Computed values

Calculations on K$_2$NaYCl$_6$ (space group R$\bar{3}$, no. 148) with r2SCAN meta-GGA yield a cell volume per atom of 29 Å^3/atom.

Calculations on an aluminum-for-silicon substitution (Al$_{\mathrm{Si}}$) in YRh$_4$Si$_2$ (space group P4$_2$/mnm, no. 136) (1 in 8) with r2SCAN+SOC yield a near-Fermi-level density of states (DOS, window half-width ≈ 0.4 eV) of 0.620 states/eV per atom.

With PET-OMAD-S (machine-learned potential), we obtain for Ta substituting for Y (14-fold site) in Y6PtIn2 (space group P-62m) (1 in 18) a ΔE$_{sub}$ of 1.4 eV.

With r2SCAN meta-GGA, we obtain for a neutral calcium vacancy defect (Vac$_{\mathrm{Ca}}$) (next to 2 Ba, 6 Ca and 4 Sr) in Ba$_3$Sr$_3$Ca$_8$ (space group P$\bar{1}$, no. 2) (28-atom cell) an average outward movement of the atoms coordinating the defect site of 0.000 Å and a largest host-atom relaxation distance of 0.186 Å.

Calculations on SnPb$_3$GeSi (space group Cm, no. 8) with SevenNet-l3i5 (machine-learned potential) yield a speed of sound (shear waves, polycrystal) of 0.989 km/s and a θ$_D$^el of 102.3 K.

Calculations on a neutral silver vacancy defect (Vac$_{\mathrm{Ag}}$) (site 1 of 2) in BaAg$_2$GeSeTe$_3$ (space group P1, no. 1) (32-atom cell) with DFT (PBEsol) yield an average outward movement of the atoms coordinating the defect site of -0.365 Å and a largest host-atom relaxation distance of 1.250 Å.

With vdW-DF3-opt2, we obtain for the (0001) surface of Hf6In2N (space group P-3m1) (20.4 Å film) a near-Fermi-level density of states (DOS, window half-width ≈ 0.2 eV) of 1.132 states/eV per atom.

With r2SCAN meta-GGA, we obtain for a (110)-oriented L21 ThAu$_2$In surface (12.5 Å film) a specific surface energy of 1.0 J/m2.

Calculations on Cl substituting for Se (site 1 of 3) in K2GeSe3 (space group P-1) (1 in 18) with HSE06 hybrid DFT yield a lattice parameter along the a axis of 6.887 Å, a lattice parameter b of 7.624 Å, a c of 8.695 Å, an avg. dopant–NN distance of 3.016 Å and a change in cell volume per atom of -0.187 %.

Calculations on a (100)-oriented HfZrAg surface (space group I4mm, no. 107) (4.8 Å film) with DFT-LDA yield a near-Fermi-level density of states (DOS, window half-width ≈ 0.2 eV) of 1.329 states/eV per atom.

With PET-OMAD-S (machine-learned potential), we obtain for Al substituting for Ge in Cu2ZnGeTe4 (space group I-4) (1 in 5) a ΔE$_{sub}$ of -1.0 eV.

Calculations on a neutral S vacancy (site 1 of 2) in La8P4S3 (space group C2/m) (30-atom cell) with mBEEF yield a near-Fermi-level density of states (DOS, window half-width ≈ 0.4 eV) of 0.634 states/eV per atom.